4H-SiC (P63mc), Ti-Cl pair (TiSi–ClC), 4H polytype, charge 0, spin 1/2, on the quasi-cubic site of C and the quasi-cubic site of Si, about Cs symmetry, nucleus: Cl with 2 Si at 2.22 to 2.24 Å and 1 Ti at 2.41 Å, part of the defect, 2.41 Å from the atom with the most spin | PBEsol on HSE06 geometries (remark: the ground state is unsure; the isotropic part lacks core polarization; in a test radical the isotropic part was over 25% off the all-electron value) | ³⁵Cl isotropic HFCC: -2.90 MHz | anisotropic ³⁵Cl hyperfine parameter b (A∥ = a + 2b): -0.58 MHz